{"compound": "Li2BeGeO4", "space_group": "I-4", "method": "r2SCAN", "shear modulus [GPa]": 65, "elastic modulus (E) [GPa]": 162}
{"compound": "NdTe₅", "space_group": "Pnma", "method": "r²SCAN+D4", "shear modulus [GPa]": 15, "elastic modulus (E) [GPa]": 38}